First-principles data

Compound & Space group & Method & Result \\
\hline
Ba2SrPt2 & P4/mbm & r2SCAN & volume 32 Å³/atom \\
BiFe$_2$Y$_5$ & I4/mcm & r2SCAN & net moment 0.0 μB/atom \\
C$_{10}$H$_{17}$ON & P1 & HSE06 & calculated band gap 7.0 eV \\
ScNiBi$_2$O$_6$ & Pc & r²SCAN+U & electron mass (at 3° from c) 3.7 m_e; electron mass (at 3° from the normal to the bc plane) 9.9 m_e; electron mass (along b) 11 m_e \\
Ga$_6$Mg$_2$Ge & Immm & r2SCAN & electrons per atom (filled shells, Ga 4s) 1.3; band centre from the Fermi level (filled shells, Ga 4s) -5.67 eV; electrons per atom (filled shells, Ga 4p) 2.1; band centre from the Fermi level (filled shells, Ga 4p) -4.18 eV; electrons per atom (filled shells, Ge 4s) 1.6; band centre from the Fermi level (filled shells, Ge 4s) -7.94 eV \\
Zn$_2$CoTi & Pmmn & r2SCAN & mean Bader charge (Ti) 1.31 e; mean Bader charge (Co) -0.67 e; mean Bader charge (Zn) -0.32 e \\
SnZnAgZr & Pmmm & r2SCAN & permittivity at 633 nm (ε1) 8.6; permittivity at 633 nm (ε2) 19 \\
Ag4Ga & Fdd2 & r2SCAN & interband ε2 (0.5 eV) 76; interband ε2 (0.75 eV) 63; interband ε2 (1 eV) 62; interband ε2 (1.25 eV) 36; interband ε2 (1.5 eV) 23; interband ε2 (2 eV) 16 \\
CuGdOS & P4/nmm & r²SCAN shifted to the HSE06 gap & onset of direct absorption at 1 per μm 2.82 eV; calculated onset above band gap 0.06 eV; onset of direct absorption at 10 per μm 3.53 eV; direct absorption at 589 nm 0.00 per μm; efficiency of an ideal solar cell 0.5 μm thick by direct absorption 6.5 % \\
Ir$_3$Ru$_3$Hf$_2$ & Pmmm & r2SCAN & wavelength (dip in reflectance) 430 nm; reflectance (dip in reflectance) 45 % \\
Au$_4$MgY & C2/m & r2SCAN & colour CIELAB (L*) 83; colour CIELAB (a*) -4; colour CIELAB (b*) 13; colour CIELAB (C*) 14 \\
FeGeS & P2$_1$/c & r2SCAN & electrons per atom (filled shells, Fe 3d) 7.0; band centre from the valence band top (filled shells, Fe 3d) -1.40 eV; electrons per atom (filled shells, Ge 4s) 1.6; band centre from the valence band top (filled shells, Ge 4s) -7.92 eV; electrons per atom (filled shells, Ge 4p) 2.5; band centre from the valence band top (filled shells, Ge 4p) -3.45 eV \\
lead telluride & P6$_3$/mmc & r²SCAN+rVV10 & elastic constant (C11) 58.3 GPa; elastic constant (C12) 30.2 GPa; elastic constant (C13) 35.6 GPa; elastic constant (C33) 79.2 GPa; elastic constant (C44) 38.7 GPa \\
Sn$_8$AgSr$_4$ & Pmm2 & r2SCAN & energy of formation -0.4 eV/atom \\
SnY$_4$C$_2$S & P$\bar{6}$m2 & r2SCAN & nearest neighbours (Y–C) 2.50 Å; nearest neighbours (Y–S) 2.84 Å; nearest neighbours (Y–Sn) 3.35 Å \\
Al$_3$GdC$_3$ & P6$_3$/mmc & r2SCAN & interband ε2 (3 eV) 5.7; interband ε2 (5 eV) 6.9 \\
Sr2NiAs2 & C2/m & r2SCAN & energy of formation -1.0 eV/atom \\
In$_2$BeSe$_4$ & I$\bar{4}$2m & r²SCAN+rVV10 & mean electron mass 0.17 m_e \\
Nb$_5$Ba$_2$O$_9$ & P4/mmm & r2SCAN & shear modulus 115 GPa; Young's modulus 289 GPa; Poisson ratio 0.25; density 6.86 g/cm³; hydrostatic bulk modulus 192 GPa; universal anisotropy index 0.20 \\
InErSrCl$_6$ & P$\bar{3}$1c & r²SCAN+rVV10 & nearest neighbours (Er–Cl) 2.61 Å; nearest neighbours (Sr–Cl) 2.88 Å; nearest neighbours (In–Cl) 3.15 Å \\
Sn$_3$GaPd$_4$Y$_2$ & P$\bar{4}$m2 & r2SCAN & reflectance (450 nm) 40 %; reflectance (550 nm) 49 %; reflectance (633 nm) 60 %; reflectance (650 nm) 62 % \\
Cu$_6$SrAs$_4$ & I4/mmm & r2SCAN & unscreened plasma energy of free electrons 4.24 eV; least unscreened plasma energy over polarisations 3.85 eV; lowest plasmon 15.13 eV; plasmonic quality −ε1/ε2 at 633 nm 0.04; sunlight absorbed by an opaque piece 49 %; daylight through a 10 nm film 47 % \\
AgPtBa & P$\bar{6}$m2 & r2SCAN & interband ε2 (0.5 eV) 4.0; interband ε2 (0.75 eV) 3.9; interband ε2 (1 eV) 4.6; interband ε2 (1.25 eV) 9.9; interband ε2 (1.5 eV) 14; interband ε2 (2 eV) 9.9 \\
Ag$_4$K$_3$F$_{12}$ & Im$\bar{3}$ & r2SCAN & interband ε2 (0.5 eV) 7.8; interband ε2 (0.75 eV) 9.0; interband ε2 (1 eV) 6.8; interband ε2 (1.25 eV) 4.2; interband ε2 (1.5 eV) 2.4; interband ε2 (2 eV) 0.58 \\